Simulation summary

r2SCAN+rVV10 gives the reaction Ti(NMe2)4 → Ti(NMe2)3* + NMe2* (dissociative adsorption) on 0.5 ML O/Mo(110) in the (2×1) phase with O in threefold hollows (A = 1.12 nm² per surface cell) a Bader charge of the reacting Mo atom at the transition state of 0.69 e, a Bader charge of the reacting O atom at the transition state of -1.20 e, a Bader charge of the reacting Ti atom at the transition state of 2.13 e and a Bader charge of the reacting N atom at the transition state of -1.18 e.
r2SCAN+rVV10 gives the reaction O-MoCl4* + SiH4 → O-MoHCl3* + SiH3Cl (ligand swap with a co-reactant; following O-H* + MoCl5 → O-MoCl4* + HCl; the grafted Mo is bonded to one O of the surface) on hydroxylated (101) surface of α-cristobalite SiO₂, 4.9 OH nm⁻², all single silanols (A = 1.63 nm² per surface cell) a Bader charge of the reacting Mo atom at the transition state of 2.17 e, a Bader charge of the reacting Cl atom at the transition state of -0.59 e, a Bader charge of the reacting Si atom at the transition state of 2.78 e and a Bader charge of the reacting H atom at the transition state of -0.53 e.